Computed values

According to vdW-DF-C09, Ga substituting for Ti in Mg2TiO4 (P4122) (1 in 4) has a total magnetic moment per cell of 1 μB and a largest single-site spin moment (m_max) of 0.268 μB.
At the GGA-PBEsol level, Mn substituting for Zr (8-fold site) in Zr3GeO8 (I-42m) (1 in 6) shows a total magnetic moment per cell of 3 μB and a largest single-site spin moment (m_max) of 2.878 μB.
At the r²SCAN level, the point defect Sb_Se (site 2 of 5) in trigonal Zn4Cd4S3Se5 (P3m1) (1 in 15) (remark: doubtful: the moment doesn't fit the electron count, so bands are partly filled on this k-mesh) shows a total magnetic moment per cell of 0.750 μB and a largest single-site spin moment (m_max) of 0.231 μB.
According to LDA+U, a neutral Ba interstitial in Ba2VPO7 (Cm) (33-atom cell) has a total magnetic moment per cell of 2 μB and a largest single-site spin moment (m_max) of 0.907 μB.
According to DFT-LDA, a Re dopant on a Sn site in orthorhombic Sr2SnO4 (distrontium stannate) (Cmce) (1 of 4 replaced) has a total magnetic moment per cell of 3.003 μB and a largest single-site spin moment (m_max) of 2.160 μB.
According to GGA-PBEsol, Cu substituting for Mg in MgAl2O4 spinel (Fd-3m) (12.5% Cu) has a total magnetic moment per cell of 1 μB and a largest single-site spin moment (m_max) of 0.624 μB.
According to r²SCAN, the point defect Se_Cu in stannite ZnCu2SiTe4 (I-42m) (1 in 10) (remark: doubtful) has a total magnetic moment per cell of 0.253 μB and a largest single-site spin moment (m_max) of 0.048 μB.
At the WC level, the neutral point defect V_N (next to 3 In, 2 Sc and 1 Y) in monoclinic In3Sc2YN6 (Cm) (24-atom cell) (remark: doubtful) shows a total magnetic moment per cell of 0.002 μB and a largest single-site spin moment (m_max) of 0.000 μB.